Computed values

| Crystal | System | Method | Remark | Formation energy relative to Ru(s), CH₄(g) and H₂(g) [eV] | Shift in adsorption energy vs. the clean surface (positive if weaker) [eV] |
|---|---|---|---|---|---|
| RuCp adsorbed on Ru(0001) precovered with 3.9 O per nm² | cell cross-section 1.02 nm^2 | RPBE//rev-vdW-DF2 | the same calculation in rev-vdW-DF2 missed its lab check on clean surfaces | 6.69 | 0.53 |